Computed values

Within PET-OMAD-S (machine-learned potential), hexagonal AlHfZn$_{4}$ (No. 191) is found to have a formation energy of -0.18 eV/atom. Within DFT (LDA), hexagonal Ba$_{2}$AgCuP$_{2}$ (No. 187) is found to have a formation energy of -0.79 eV/atom. Within r2SCAN+SOC, rhombohedral NaAgF$_{6}$ (No. 148) is found to have a formation energy of -1.44 eV/atom. orthorhombic Sr$_{3}$BrCl$_{5}$ (No. 38) was studied in MS2 (remark: doubtful: it includes the strain energy of another functional's geometry), where its formation energy equals -2.57 eV/atom. Within PET-MAD-S 1.6 (machine-learned potential), tetragonal ZrHfGe$_{2}$Sb$_{2}$ (No. 99) is found to have a formation energy of -0.58 eV/atom. hexagonal ordered TaAs$_{0.4}$P$_{0.6}$ (No. 187) was studied in r2SCAN+SOC, where its formation energy equals -0.87 eV/atom. monoclinic ordered Sc$_{0.5}$Ga$_{0.5}$N (No. 12) was studied in DFT-PBEsol, where its formation energy equals -1.06 eV/atom. Within mBEEF, vacancy-ordered double perovskite Cs$_{2}$TiCl$_{6}$ is found to have a formation energy of -2.14 eV/atom. When it is measured, the formation enthalpy is -1797 kJ/mol. Within r2SCAN+D3(BJ)-ATM, orthorhombic BiAsS$_{3}$ (No. 31) is found to have a formation energy of -0.30 eV/atom. monoclinic WPt$_{2}$Ni$_{2}$ (No. 12) was studied in RPA@r2SCAN, where its formation energy equals -0.22 eV/atom. Within DFT-HSE06, rhombohedral NiAu$_{2}$In$_{4}$ (No. 166) is found to have a formation energy of -0.19 eV/atom. tetragonal ScZrGe$_{2}$As$_{2}$ (No. 99) was studied in DFT-PBEsol, where its formation energy equals -0.73 eV/atom. Within r2SCAN+D3(BJ), monoclinic Y$_{2}$AgAuS$_{4}$ (No. 6) is found to have a formation energy of -1.55 eV/atom. Within DFT-HSE06, orthorhombic ordered Cd$_{0.4}$Zn$_{0.6}$S (No. 44) (remark: doubtful: it includes the strain energy of another functional's geometry) is found to have a formation energy of -0.89 eV/atom. trigonal ScGa$_{2}$AlN$_{4}$ (No. 156) was studied in SCAN (remark: doubtful: it includes the strain energy of another functional's geometry), where its formation energy equals -1.16 eV/atom. Within PET-MAD-S 1.6 (machine-learned potential), YPt3Ge (P4mm) is found to have a formation energy of -0.97 eV/atom.